Q: What does r2SCAN give for CuMnAs [P4/nmm] (remark: not the ground state; doubtful: it relaxed to a cell whose proportions differ from the given one's by over 8%)?
A: The net magnetic moment is 1.48 μB per atom.

Q: What does r²SCANh give for Li3BrICl [Cc]?
A: The calculated smallest direct gap is 5.652 eV.

Task: estimate the PET-OMat-S (machine-learned potential) result for Cd2TiSe2S2 [Fmm2] (remark: without LO-TO splitting).
Answer: highest zone-center phonon frequency 402 cm⁻¹

Q: What does PBEsol give for SrCaSn [Pnma]?
A: The formation energy is -0.72 eV per atom.